Calculated properties

At the DFT-r2SCAN level, Heusler Co2MnGa in Fm-3m (+2.4% isotropic strain within the (001) plane) shows an electronic density of states near the Fermi level (within about 0.2 eV) of 0.634 states/eV per atom, a mean Fermi velocity ⟨vF⟩ of 2.244 10⁵ m/s, a degree of spin polarisation around EF of 19.26 % and a largest on-site spin moment of 2.883 μB. Experimentally, unstrained Co2MnGa (L21, Fm-3m) has an ordered moment of 3 μB (for Mn).
At the DFT-PBEsol level, Mn2Au3 in I4/mmm (+3% biaxial strain in the (001) plane) shows an electronic density of states near the Fermi level (within about 0.2 eV) of 0.441 states/eV per atom, a degree of spin polarisation around EF of -27.63 %, a largest on-site spin moment of 3.837 μB, a μ_orb of the most magnetic element of -0.007 μB, a strain energy per atom of 14.95 meV per atom and a mean in-plane normal stress in the tension-positive convention of 5.076 GPa.